With PBEsol (partly with r²SCAN force constants) + T-matrix and Boltzmann transport, we obtain for interstitial Na in C (Fd-3m) (charge -1, no free-carrier scattering) (remark: the same calculation in r2SCAN missed its lab check on dopants that give free carriers; from a small supercell, whose images affect the defect strongly) a lattice thermal conductivity at 300 K for a defect concentration of 1 × 10¹⁷ cm⁻³ of 2290 W/(m K), a κ_lat(300 K) at a defect concentration of 1×10¹⁸ cm⁻³ of 2100 W/(m K), a κ_lat(300 K) at a defect concentration of 1×10¹⁹ cm⁻³ of 1300 W/(m K) and a lattice thermal conductivity at 300 K for a defect concentration of 1 × 10²⁰ cm⁻³ of 481 W/(m K). With ωB97M-V/SMD//B3LYP-D4, we obtain for the third transition state in the aqueous cleavage of the Si-N bond of SiF3-NHSiH3 (a cluster model of silicon nitride) by acid hydrolysis with H3O⁺ (6 further explicit waters, etchant at 1 mol/L, associative path; at this point: H transfer) a Si-N Wiberg bond order (bond to the leaving group) of 0.62, a net atomic charge of the silicon centre from intrinsic atomic orbitals of 1.98 e and a net atomic charge of the leaving N from IAO population analysis of -1.09 e. Calculations on Al at the coincidence boundary between Cu (111) and W (110) (Γ = 1/1.11 atoms/nm², 10:8 interface supercell, twisted by 5.3°, W lattice strained -0.3% and -2.3%) with r2SCAN meta-GGA (remark: not checked against measurements; an idealized interface, with no sites tried inside the W) yield an E_seg at the most favorable segregation site, relative to a substitutional site in bulk Cu (negative if bound) of -0.20 eV. Calculations on bulk GaN (P63mc) in which indium occupies 6.25% of the gallium positions (impurity density 2.7×10²¹ cm⁻³) (periodically doped with neutral impurities, r2SCAN cell parameters from before doping, excluding SOC) with LAK on r²SCAN geometries (remark: the same calculation in HSE06 missed its lab check) yield a calculated bandgap shift upon doping, measured between the host-like band edges of -0.143 eV. Calculations on an O atom (neighbours Ga at 1.88 Å (which has 4 O), Ga at 1.94 Å (4 O), In at 2.23 Å (6 O), In at 2.31 Å (6 O)) in amorphous In-Ga oxide (In:Ga = 1:2) (defect-free, quenched sample 3, 1 eV broadening, energy scale calibrated to ZnO's measured peak) with r²SCAN with a full core hole (remark: such values missed their lab check; a learned potential made the glass) yield an O K-edge absorption onset at a cross section of 0.25 Mb of 533.04 eV, an O K-edge XAS centroid (528–548 eV) of 538.47 eV, an E_peak (O K-edge XAS, peak 1 of 2) of 534.5 eV and an O K-edge NEXAFS peak energy (2nd peak out of 2) of 537.4 eV. With harmonic transition-state theory on rev-vdW-DF2, we obtain for the reaction CH3C(CH)(CH3)NH2* → CH3C(C)(CH3)NH2* + H* on W(110) (remark: this method missed its lab check on barriers) a log10 k_f(200 °C) in s⁻¹ of 11.4, a log10 k_f(300 °C) in s⁻¹ of 11.8, a log10 k_f(400 °C) in s⁻¹ of 12.0 and a log₁₀(k_−1/s⁻¹), reverse step, per site with θ = 1 for each reacting adsorbate, T = 300 °C of 4.8. Calculations on a Zn atom (with a share of the trapped electrons; neighbours O at 1.89, 2.05 and 2.07 Å; nearest metal In at 2.46 Å; 3.06 Å from the defect) at an O vacancy holding one H (charge -1; as H on metal; the missing O was bonded to 3 Zn; nearest metals Zn at 1.7 Å, Zn at 1.7 Å, Zn at 2.8 Å, Zn at 3.1 Å and In at 3.1 Å) in amorphous In-Zn oxide (In:Zn = 1:2) with LAK on r²SCAN geometries (remark: such values missed their lab check; a learned potential made the glass; it may ionize in a larger cell; metals trap two of the electrons, and in HSE06 such forms are almost never as stable as charge +1; includes a lasting rearrangement of the glass) yield a ⁶⁷Zn NMR quadrupolar coupling parameter C_Q of -25.5 MHz and an asymmetry η_Q of the quadrupole coupling tensor of 0.61. With r²SCAN+rVV10, we obtain for W (single atom) / free-standing pristine 1L 1T-PtS₂ (remark: this method missed its lab check; may not be converged; at its deepest site the atom has taken the place of one Pt, which it pushed off) a binding strength at the deepest site, measured from the isolated atom (positive if bound) of 5.98 eV and a formation energy at the most stable site, referenced to bulk W of 2.38 eV. With r²SCAN ΔSCF on r²SCAN+rVV10 geometries, we obtain for a C atom (bonded to 3 H and C; one of 2 alike) of intact adsorbed acetone on bare cubic TaN(100), distorted (coverage 0.65 per nm²) (remark: not checked against measurements; the thin slab distorts; the surface is metastable, as it has a lower form; the slab is probably too thin, so it may be 0.4 eV off) a core-level C 1s binding-energy shift (relative to C bonded to 3 H and C in gaseous acetone, after adding the adsorbate-free surface's work function) of -3.08 eV, an initial-state part of the C 1s shift (relative to C bonded to 3 H and C in gaseous acetone, after adding the adsorbate-free surface's work function) of -0.77 eV and a final-state (screening) part of the C 1s shift (relative to C bonded to 3 H and C in gaseous acetone, after adding the adsorbate-free surface's work function) of -2.31 eV. With RPBE at r²SCAN's lattice, we obtain for an aluminum–hafnium defect pair (AlSi–HfSi) in low quartz (silica) (defect charge 0, C1 point symmetry) a ⟨d(Al–O)⟩ over 4 O neighbors of the defect Al of 1.747 angstrom. With DD-PBE0 on HSE06 geometries, we obtain for Si on P's site in zinc-blende GaP (F-43m) (charge 0, spin 1/2, about Cs symmetry) (remark: probably depends on the cell's size; sensitive to the k-mesh) a spin population summed over all Ga atoms of 0.20 electrons, a spin population summed over all P atoms of 0.63 electrons and a spin population summed over all Si atoms of 0.17 electrons. Calculations on the gas-phase dissociative electron attachment e⁻ + S(NEtMe)2 → S(NEtMe)⁻ + NEtMe with CCSD(T)//ωB97X-D3(BJ) (remark: not checked against measurements) yield a thermodynamic threshold energy at 0 K of 0.79 eV. With RPBE, we obtain for a 5-atom Sn cluster on bare CoSi₂(111), ending in a Si-Co-Si trilayer (lowest-lying isomer found, unreacted with the support) (remark: the same calculation in r2SCAN+rVV10 missed its lab check; a larger cell may hold a lower, longer shape) an energy gain per atom on clustering of isolated adatoms (positive if clustering is favorable) of -0.48 eV, a detachment energy of one atom to an isolated adatom of -0.24 eV, an energy released per atom on forming the adsorbed cluster from free gas-phase atoms (positive if exothermic) of 3.38 eV and a dissociation energy into adsorbed 3-atom and 2-atom clusters of 0.56 eV. With r2SCAN meta-GGA, we obtain for Ru_Al at the RhAl(110)/α-quartz SiO₂(0001) coincidence interface with O-terminated SiO₂ (lowest-energy site, one solute atom per 1.25 nm², 10:6 surface unit cell match, twist angle 0°, SiO₂ strain 0.9% and -1.1%) (remark: an idealized interface, with no sites tried inside the SiO2; the partner has distorted) a r_min(Ru–O) measured from the solute of 2.04 angstrom, a r_min(Ru–Rh) measured from the solute of 2.56 angstrom, a r_min(Ru–Al) measured from the solute of 2.80 angstrom, a Bader charge of solute Ru of 0.33 e, a Hirshfeld-projected local moment on the Ru impurity atom of 0.87 μB and a site volume of the Ru solute from Voronoi tessellation of 13.3 Å^3. Calculations on the reaction O(surface) + H2S(g) → S(surface) + H2O(g) on initially bare rutile GeO2(110), after replacing 8.4 O per nm² by S (surface area of 1.07 nm² per cell) with r²SCAN+rVV10 (remark: not checked against measurements; a rebuilt layer, which a real surface needn't reach; sensitive to the slab's thickness) yield a ΔE_r averaged over coverage from 0 to this value of 0.17 eV and a mean energy change of the reaction on going from 5.6 nm⁻² to this coverage of 0.36 eV. Calculations on a technetium substitutional on zirconium (TcZr) in monoclinic zirconium dioxide (P2₁/c, no. 14) (total spin moment of 2 μB in the -3 charge state and 1 μB in the -4 charge state, with a metastable structure in the -4 charge state) with HSE06 hybrid DFT (remark: one charge is never the lowest (negative U); the spin is unsure; one charge would lose its carrier to a band; the host also self-traps holes; such energies were too low in their lab check) yield a vertical photoluminescence energy for hole capture at charge -4 of 3.97 eV. Calculations on the gas-phase dissociation ScCp2(SiH3) → ScCp(SiH3) + Cp with PBE0-D3(BJ)//ωB97X-D3(BJ) (remark: not checked against measurements) yield a bond strength (BDE, 0 K) of 4.38 eV. Calculations on 4H-SiC (P63mc) doped with thallium to 1.3×10²¹ cm⁻³ (2.78% of the silicon sites) (dopants: neutral and periodic, site: hexagonal, neighbors: 4 C, lattice: undoped r2SCAN, site symmetry: 3m, SOC: off) with LAK on r²SCAN geometries (remark: not checked against measurements; another form is close in energy, and other methods may prefer it) yield a spin-down (minority) shift on doping of the lowest branch of the split conduction band edge of 0.052 eV, a share of the minority-spin CBM spectral weight carried by the lowest split level of 75 %, a doping-induced conduction-band-edge shift ΔE_c for the second-lowest split component (minority spin) of 0.295 eV and a minority-spin spectral weight of the second-lowest CBM sublevel of 21 %. Calculations on gaseous WCp2F2 with ωB97X-D3(BJ) yield an electric dipole moment of 4.96 D. With transition-state theory on r²SCAN+rVV10 with RPBE's prefactor, we obtain for a single Ti adatom at an A step (with a square microfacet) of Co(0001) (remark: this method missed its lab check on barriers; the prefactor is assumed, and may be tenfold off) a hop-over (roll-over) step-descent rate per path at 25 °C of 0.030 s⁻¹, a hop-over (roll-over) step-descent rate per path at 100 °C of 19 s⁻¹, a hop-over (roll-over) step-descent rate per path at 250 °C of 29000 s⁻¹ and a hop-over (roll-over) step-descent rate per path at 400 °C of 1.7e+06 s⁻¹. Calculations on cleavage through a sheet of S on Mo sites in the (100) plane of Mo (Im-3m) (2.52 S per nm² or 1 per 4 primitive cells of the plane, neutral cell, cut between atomic planes 1.58 Å apart) with r2SCAN meta-GGA (remark: r2SCAN probably overstates the clean faces' magnetism) yield an unrelaxed separation energy at an opening displacement of 0.25 Å of 0.427 J/m^2, an unrelaxed separation energy at an opening displacement of 0.45 Å of 1.091 J/m^2, an unrelaxed separation energy at an opening displacement of 0.57 Å of 1.535 J/m^2, an unrelaxed separation energy at an opening displacement of 0.65 Å of 1.833 J/m^2, an unrelaxed separation energy at an opening displacement of 0.9 Å of 2.719 J/m^2 and an unrelaxed separation energy at an opening displacement of 1.4 Å of 4.127 J/m^2. With ωB97M-V/C-PCM//B3LYP-D4, we obtain for aqueous-phase scission of the silicon–oxygen bond in SiF₃-OSiH₃ (a molecular model for SiO₂) by the HF₂⁻ ion (2 additional explicit water molecules, 1 M etchant, associative pathway, not the lowest path found) (remark: this method missed its lab check; rough, as a constrained structure stands in for a saddle) a Gibbs free energy of activation ΔG‡ at 25 °C for the greatest climb from the reactants or any previously reached minimum of 31.4 kJ/mol. With rev-vdW-DF2, we obtain for an ordered monolayer of the silanetriol C4H12O3Si (O-H* + R-Si(OH)3 → O-Si(OH)2R* + H2O, R = butyl) on 4H-SiC(0001):OH, with a 1:1 ratio of OH to top-layer Si atoms (packing density 4.88 molecules/nm², 2 per supercell) (remark: on the hexagonally stacked one of this polytype's two terraces; the silanes aren't cross-linked) a number of gauche defects in the tails of 0 per cell, an average number of bonds anchoring the adsorbate to the surface of 1 per molecule and an average Si(molecule)–O(surface) bond distance of 1.65 angstrom. With optB88-vdW//rev-vdW-DF2, we obtain for the surface step CH₃C(C)O* → CH₃CC* + O* on the Si-terminated (011) facet of MnP-structured RhSi (axis convention b < a < c) at 15.2 Si/nm² precoverage (in-plane cell area 1.58 nm²) (remark: the same calculation in rev-vdW-DF2 missed its lab check on clean surfaces' barriers; the surface itself rearranges; the barrier may be too high, as the path starts above the reactants' lowest state) an activation energy from the adsorbed reactant of 1.12 eV.